KNbO3 (Pm-3m) was studied in vdW-DF-cx, where its lattice constant a equals 3.996 Å. Experimentally, KNbO3 (Pm-3m) has a = 4.018 Å (cubic perovskite).